Relaxed structures from a DFT study of the etch step NF3(g) → F (on 1 Ga) + NF2 (on 1 As) (NF3 breaking its N-F bond) on bare GaAs(110)

They can include metastable forms, forms that only their symmetry keeps from distorting, and reference structures, such as a clean host or a free molecule. Many lattices were held, and may come from another functional. Learned potentials proposed many of the starting structures, and made any amorphous part.

A slab (30 As, 3 F, 30 Ga and 1 N atoms), relaxed in r2SCAN+rVV10 with the first 24 atoms held:
64
Lattice="11.9803 0 0 0 11.2952 0 0 0 25" pbc="T T F"
As 1.997 1.584 6
As 5.99 1.583 6.001
As 9.984 1.584 6
As 1.997 7.231 6
As 5.99 7.231 6
As 9.984 7.231 6
Ga 0 0.397 6.671
Ga 3.993 0.396 6.671
Ga 7.987 0.396 6.671
Ga 0 6.044 6.671
Ga 3.993 6.044 6.671
Ga 7.987 6.044 6.671
Ga 1.996 2.787 8.159
Ga 5.99 2.787 8.159
Ga 9.984 2.787 8.159
As 0 4.211 8.239
As 3.993 4.21 8.239
As 7.987 4.21 8.239
Ga 1.997 8.434 8.158
Ga 5.99 8.434 8.159
Ga 9.984 8.434 8.158
As 0 9.858 8.238
As 3.993 9.858 8.238
As 7.987 9.858 8.238
Ga 7.988 -0.001 10.236
As 1.996 1.436 10.236
As 5.99 1.435 10.238
As 9.985 1.434 10.236
Ga 3.992 5.647 10.235
Ga 7.986 5.649 10.234
Ga -0.001 5.651 10.233
As 1.997 7.085 10.238
As 5.988 7.084 10.238
As 9.982 7.085 10.236
Ga 0.001 11.292 10.238
Ga 3.992 11.293 10.24
As 3.992 4.212 12.232
As 7.987 4.213 12.23
As 11.975 4.218 12.228
As 0.003 9.861 12.239
As 3.994 9.865 12.243
As 7.988 9.861 12.236
Ga 1.99 2.795 12.307
Ga 5.99 2.788 12.315
Ga 9.982 2.79 12.308
Ga 2.002 8.437 12.316
Ga 5.991 8.437 12.317
Ga 9.985 8.437 12.311
Ga 3.981 0.405 13.817
Ga 7.984 0.402 13.805
Ga 11.978 0.408 13.804
Ga 0 6.048 13.803
Ga 3.993 6.043 13.806
Ga 8.002 6.043 13.801
As 1.986 1.61 14.469
As 5.987 1.591 14.477
As 9.979 1.597 14.476
As 1.996 7.234 14.481
As 5.999 7.224 14.47
As 9.988 7.242 14.479
F 3.436 10.368 16.242
N 4.043 9.201 16.762
F 5.181 9.725 17.332
F 3.259 8.963 17.863

A slab (30 As, 3 F, 30 Ga and 1 N atoms), relaxed in r2SCAN+rVV10 with the first 24 atoms held:
64
Lattice="11.9803 0 0 0 11.2952 0 0 0 25" pbc="T T F"
As 1.997 1.584 6
As 5.99 1.583 6.001
As 9.984 1.584 6
As 1.997 7.231 6
As 5.99 7.231 6
As 9.984 7.231 6
Ga 0 0.397 6.671
Ga 3.993 0.396 6.671
Ga 7.987 0.396 6.671
Ga 0 6.044 6.671
Ga 3.993 6.044 6.671
Ga 7.987 6.044 6.671
Ga 1.996 2.787 8.159
Ga 5.99 2.787 8.159
Ga 9.984 2.787 8.159
As 0 4.211 8.239
As 3.993 4.21 8.239
As 7.987 4.21 8.239
Ga 1.997 8.434 8.158
Ga 5.99 8.434 8.159
Ga 9.984 8.434 8.158
As 0 9.858 8.238
As 3.993 9.858 8.238
As 7.987 9.858 8.238
Ga 3.986 0.001 10.241
Ga 7.992 0.001 10.246
As 1.987 1.428 10.224
As 5.99 1.439 10.242
As 9.997 1.425 10.232
Ga 0 5.642 10.239
Ga 3.975 5.65 10.228
Ga 8.005 5.653 10.226
As 1.988 7.087 10.245
As 5.99 7.065 10.22
As 9.99 7.089 10.242
Ga 0.004 11.273 10.253
As 0.014 4.207 12.227
As 3.98 4.162 12.192
As 7.991 4.166 12.185
Ga 5.949 8.581 12.158
Ga 1.98 2.72 12.331
Ga 10.007 2.763 12.313
Ga 9.987 8.446 12.313
Ga 2.032 8.46 12.31
As 0.009 9.868 12.283
As 8 9.892 12.27
As 3.964 9.951 12.257
Ga 5.983 2.723 12.373
Ga 3.745 5.908 13.803
Ga 8.241 5.909 13.793
Ga 0.03 6.027 13.809
Ga 0.02 0.438 13.859
Ga 7.95 0.435 13.877
As 5.995 6.917 14.037
Ga 3.98 0.173 14.215
As 2.002 1.619 14.496
As 5.967 1.607 14.523
As 9.979 1.607 14.488
As 1.969 7.289 14.538
As 10.043 7.261 14.524
F 6.939 9.023 15.463
F 3.957 10.213 15.501
N 5.986 7.997 15.706
F 6.696 7.171 16.608

A slab (30 As, 3 F, 30 Ga and 1 N atoms), relaxed in r2SCAN+rVV10 with the first 24 atoms held:
64
Lattice="11.9803 0 0 0 11.2952 0 0 0 25" pbc="T T F"
As 1.997 1.584 6
As 5.99 1.583 6.001
As 9.984 1.584 6
As 1.997 7.231 6
As 5.99 7.231 6
As 9.984 7.231 6
Ga 0 0.397 6.671
Ga 3.993 0.396 6.671
Ga 7.987 0.396 6.671
Ga 0 6.044 6.671
Ga 3.993 6.044 6.671
Ga 7.987 6.044 6.671
Ga 1.996 2.787 8.159
Ga 5.99 2.787 8.159
Ga 9.984 2.787 8.159
As 0 4.211 8.239
As 3.993 4.21 8.239
As 7.987 4.21 8.239
Ga 1.997 8.434 8.158
Ga 5.99 8.434 8.159
Ga 9.984 8.434 8.158
As 0 9.858 8.238
As 3.993 9.858 8.238
As 7.987 9.858 8.238
As 1.996 1.433 10.236
As 5.988 1.431 10.235
As 9.984 1.432 10.235
Ga 3.992 5.648 10.236
Ga -0.001 5.65 10.235
Ga 7.986 5.651 10.233
As 1.997 7.086 10.237
As 5.988 7.086 10.238
As 9.983 7.087 10.236
Ga 0 11.292 10.238
Ga 3.99 11.288 10.246
Ga 7.987 11.292 10.238
As 3.992 4.206 12.227
As 7.987 4.212 12.224
As 11.977 4.214 12.227
As 0 9.861 12.239
As 7.985 9.861 12.238
Ga 1.991 2.789 12.307
Ga 5.993 2.787 12.306
Ga 9.982 2.789 12.305
Ga 1.998 8.436 12.316
Ga 5.988 8.435 12.317
Ga 9.982 8.438 12.312
As 3.992 9.864 12.255
Ga 7.988 0.405 13.805
Ga 11.978 0.405 13.805
Ga 3.991 6.035 13.8
Ga 7.991 6.04 13.798
Ga 11.974 6.044 13.801
Ga 3.989 0.39 13.854
As 1.985 1.61 14.472
As 5.998 1.605 14.468
As 9.983 1.598 14.475
As 1.995 7.225 14.474
As 5.991 7.22 14.47
As 9.982 7.238 14.476
N 3.955 10.574 16.358
F 4.969 9.741 16.767
F 2.831 9.897 16.769
F 4.03 0.305 17.272

A slab (30 As, 3 F, 30 Ga and 1 N atoms), relaxed in r2SCAN+rVV10 with the first 24 atoms held:
64
Lattice="11.9803 0 0 0 11.2952 0 0 0 25" pbc="T T F"
As 1.997 1.584 6
As 5.99 1.583 6.001
As 9.984 1.584 6
As 1.997 7.231 6
As 5.99 7.231 6
As 9.984 7.231 6
Ga 0 0.397 6.671
Ga 3.993 0.396 6.671
Ga 7.987 0.396 6.671
Ga 0 6.044 6.671
Ga 3.993 6.044 6.671
Ga 7.987 6.044 6.671
Ga 1.996 2.787 8.159
Ga 5.99 2.787 8.159
Ga 9.984 2.787 8.159
As 0 4.211 8.239
As 3.993 4.21 8.239
As 7.987 4.21 8.239
Ga 1.997 8.434 8.158
Ga 5.99 8.434 8.159
Ga 9.984 8.434 8.158
As 0 9.858 8.238
As 3.993 9.858 8.238
As 7.987 9.858 8.238
Ga 3.992 -0.001 10.236
As 1.996 1.437 10.236
As 5.99 1.434 10.236
As 9.985 1.435 10.236
Ga -0.001 5.648 10.237
Ga 3.993 5.648 10.236
Ga 7.987 5.648 10.235
As 1.996 7.084 10.236
As 5.99 7.084 10.236
As 9.984 7.085 10.237
Ga 0.001 11.293 10.239
Ga 7.988 11.294 10.237
As 0 4.214 12.231
As 3.994 4.212 12.231
As 7.987 4.21 12.23
As 0 9.862 12.239
As 3.993 9.86 12.233
As 7.987 9.861 12.236
Ga 1.996 2.789 12.312
Ga 5.991 2.786 12.313
Ga 9.984 2.789 12.31
Ga 1.995 8.437 12.31
Ga 5.99 8.437 12.31
Ga 9.983 8.438 12.313
Ga 0.007 0.406 13.808
Ga 3.993 0.393 13.813
Ga 7.991 0.403 13.804
Ga 3.991 6.043 13.804
Ga 7.99 6.042 13.8
Ga 11.976 6.048 13.802
As 2 1.6 14.474
As 5.992 1.588 14.475
As 9.986 1.594 14.476
As 1.993 7.234 14.474
As 5.992 7.231 14.469
As 9.981 7.238 14.478
F 3.52 10.28 16.267
N 3.926 9.073 16.878
F 5.036 9.49 17.577
F 2.991 8.955 17.879

A slab (30 As, 3 F, 30 Ga and 1 N atoms), relaxed in r2SCAN+rVV10 with the first 24 atoms held:
64
Lattice="11.9803 0 0 0 11.2952 0 0 0 25" pbc="T T F"
As 1.997 1.584 6
As 5.99 1.583 6.001
As 9.984 1.584 6
As 1.997 7.231 6
As 5.99 7.231 6
As 9.984 7.231 6
Ga 0 0.397 6.671
Ga 3.993 0.396 6.671
Ga 7.987 0.396 6.671
Ga 0 6.044 6.671
Ga 3.993 6.044 6.671
Ga 7.987 6.044 6.671
Ga 1.996 2.787 8.159
Ga 5.99 2.787 8.159
Ga 9.984 2.787 8.159
As 0 4.211 8.239
As 3.993 4.21 8.239
As 7.987 4.21 8.239
Ga 1.997 8.434 8.158
Ga 5.99 8.434 8.159
Ga 9.984 8.434 8.158
As 0 9.858 8.238
As 3.993 9.858 8.238
As 7.987 9.858 8.238
Ga 3.993 -0.001 10.236
Ga 7.988 -0.001 10.236
As 1.997 1.436 10.236
As 5.991 1.435 10.236
As 9.985 1.436 10.236
Ga 0 5.65 10.236
Ga 3.994 5.649 10.236
Ga 7.988 5.651 10.235
As 1.997 7.086 10.237
As 5.991 7.086 10.238
As 9.985 7.087 10.237
Ga 0 11.294 10.237
As 0.002 4.216 12.232
As 3.995 4.214 12.233
As 7.988 4.214 12.231
As 0.001 9.864 12.238
As 3.993 9.862 12.232
As 7.988 9.862 12.236
Ga 1.998 2.792 12.307
Ga 5.992 2.79 12.309
Ga 9.985 2.793 12.309
Ga 1.998 8.44 12.313
Ga 5.99 8.438 12.316
Ga 9.984 8.44 12.313
Ga 0.004 0.41 13.804
Ga 3.988 0.396 13.809
Ga 7.991 0.403 13.805
Ga 7.99 6.046 13.802
Ga 0.003 6.052 13.801
Ga 3.992 6.05 13.803
As 1.998 1.603 14.473
As 5.991 1.592 14.467
As 9.986 1.597 14.476
As 1.998 7.242 14.479
As 5.993 7.235 14.475
As 9.985 7.239 14.476
F 3.858 10.042 16.115
N 4.308 10.902 17.14
F 5.526 10.343 17.445
F 3.53 10.491 18.195
